Simulation summary

Task: estimate the r2SCAN+U result for Ni₃CdFr₄F₁₂ (R3̄m).
Answer: mean Bader basin volume (Fr) 34.6 Å³, mean Bader basin volume (Cd) 14.4 Å³, mean Bader basin volume (Ni) 8.9 Å³ and mean Bader basin volume (F) 13.9 Å³

Task: estimate the r2SCAN result for GaIn₃La₃ (C2/m).
Answer: mean Bader basin volume (La) 27.2 Å³, mean Bader basin volume (In) 33.9 Å³ and mean Bader basin volume (Ga) 25.4 Å³

Q: What does r2SCAN+rVV10 give for C₃H₃KN₁₀O₂ (P1̄)?
A: The mean Bader basin volume (K) is 19.6 Å³, the mean Bader basin volume (C) is 6.4 Å³, the mean Bader basin volume (O) is 17.0 Å³, the mean Bader basin volume (N) is 12.9 Å³ and the mean Bader basin volume (H) is 2.1 Å³.

Q: What does r2SCAN give for CuCoLaGe₂ (I4̄m2)?
A: The mean Bader basin volume (La) is 21.3 Å³, the mean Bader basin volume (Co) is 14.5 Å³, the mean Bader basin volume (Cu) is 14.4 Å³ and the mean Bader basin volume (Ge) is 19.7 Å³.

Q: What does r2SCAN give for Co₅Fe₁₁ (P4/mmm)?
A: The mean Bader basin volume (Fe) is 11.2 Å³ and the mean Bader basin volume (Co) is 11.9 Å³.

Task: estimate the r2SCAN+rVV10 result for CeCaNa₂Se₄ (P2/m).
Answer: mean Bader basin volume (Na) 9.7 Å³, mean Bader basin volume (Ca) 13.7 Å³, mean Bader basin volume (Ce) 19.5 Å³ and mean Bader basin volume (Se) 38.8 Å³

Q: What does r2SCAN+rVV10 give for AuBa₄S₃ (Pmmm)?
A: The mean Bader basin volume (Ba) is 28.2 Å³, the mean Bader basin volume (Au) is 42.1 Å³ and the mean Bader basin volume (S) is 37.6 Å³.

Task: estimate the r2SCAN+rVV10 result for Np₃K₄S₈ (R3̄m).
Answer: mean Bader basin volume (K) 21.5 Å³, mean Bader basin volume (Np) 19.7 Å³ and mean Bader basin volume (S) 35.3 Å³

Q: What does r2SCAN give for Al₅Ga₆Mg (C2/m)?
A: The mean Bader basin volume (Mg) is 6.0 Å³, the mean Bader basin volume (Ga) is 19.6 Å³ and the mean Bader basin volume (Al) is 15.9 Å³.

Task: estimate the r2SCAN result for CrGaLa₃S₇ (P6₃).
Answer: mean Bader basin volume (La) 20.9 Å³, mean Bader basin volume (Ga) 11.8 Å³, mean Bader basin volume (Cr) 10.7 Å³ and mean Bader basin volume (S) 27.1 Å³

Task: estimate the r2SCAN result for PtFe₂Hf₈ (C2/m).
Answer: mean Bader basin volume (Hf) 17.7 Å³, mean Bader basin volume (Fe) 21.1 Å³ and mean Bader basin volume (Pt) 29.6 Å³

Q: What does r2SCAN give for Co₂₁MnMoB₆ (F4̄3m)?
A: The mean Bader basin volume (Mo) is 13.1 Å³, the mean Bader basin volume (Mn) is 10.6 Å³, the mean Bader basin volume (Co) is 10.2 Å³ and the mean Bader basin volume (B) is 7.4 Å³.

Task: estimate the r2SCAN result for C14 Fe₂Zr (P6₃/mmc).
Answer: mean Bader basin volume (Zr) 14.6 Å³ and mean Bader basin volume (Fe) 15.2 Å³

Task: estimate the r2SCAN result for SnNi₄Y (F4̄3m).
Answer: mean Bader basin volume (Y) 13.4 Å³, mean Bader basin volume (Ni) 13.2 Å³ and mean Bader basin volume (Sn) 19.3 Å³

Q: What does r2SCAN give for TlRuMgTh₂ (P2₁/m)?
A: The mean Bader basin volume (Th) is 27.2 Å³, the mean Bader basin volume (Mg) is 8.6 Å³, the mean Bader basin volume (Ru) is 27.3 Å³ and the mean Bader basin volume (Tl) is 41.9 Å³.

Q: What does r2SCAN give for Y2ScInC (P4/mmm)?
A: The mean Bader basin volume (Y) is 16.7 Å³, the mean Bader basin volume (Sc) is 13.1 Å³, the mean Bader basin volume (In) is 44.6 Å³ and the mean Bader basin volume (C) is 19.5 Å³.